Simulation summary

At the SCAN+rVV10 level, tetragonal LaOsSi3 (I4mm) ((001) biaxial strain, ε = -1%) shows a theoretical E_gap of 0.0 eV.
According to HSE, rhombohedral Sr3Ca3SnS8 (R-3m) has a theoretical E_gap of 2.1 eV.
According to r²SCAN50+SOC, tetragonal KMg2GaO4 (I-42m) has a theoretical E_gap of 7.8 eV.
According to HSE, triclinic NaHHfF6 (P1) has a theoretical E_gap of 9.3 eV.
At the HISS level, orthorhombic LiInSSe (I212121) shows a theoretical E_gap of 3.3 eV.
According to GGA-PBEsol, Cs2Rb2Au2AsP (Pm) has a theoretical E_gap of 0.9 eV.
According to HSE, tetragonal bismuth oxyselenide (I4/mmm) has a theoretical E_gap of 1.1 eV.
At the HSE06+D3(BJ) level, 1T-vanadium ditelluride (applied [1-100]–[11-20] shear of +6.75%) shows a theoretical E_gap of 0.0 eV.
According to DFT-LDA, monoclinic PtAl7 (P2/m) has a theoretical E_gap of 0.0 eV.
At the HSE level, La2ZrScGe2 (Immm) (at 4 GPa) shows a theoretical E_gap of 0.0 eV.
According to DD-r²SCANH, hexagonal YSH (P-6m2) ((11-20) biaxial strain, ε = -0.8%) has a theoretical E_gap of 2.8 eV.
At the HSE level, tetragonal BaSiCl4F2 (I4/mmm) shows a theoretical E_gap of 5.5 eV.